low-density amorphous InGaZnO4 (5.53 g/cm³), Zn atom (neighbours O at 1.90, 1.98 and 2.05 Å; H at 1.63 Å; nearest metal In at 3.26 Å; 1.63 Å from the defect) at an O vacancy holding two H (charge 0; as two H on metals; the missing O was bonded to 1 In, 1 Ga and 1 Zn; nearest metals Zn at 2.6 Å, In at 2.6 Å, Ga at 2.7 Å, Zn at 2.9 Å and Zn at 3.2 Å) | r2SCAN (remark: such values missed their lab check; a learned potential made the glass) | quadrupole coupling C_Q of ⁶⁷Zn -14.9 MHz | field-gradient asymmetry η 0.86